compound  symmetry  theory  cell volume per atom [Å3/atom]
orthorhombic Sn4AuAgNi4Pd2  Immm  hybrid DFT (HSE06)  17.8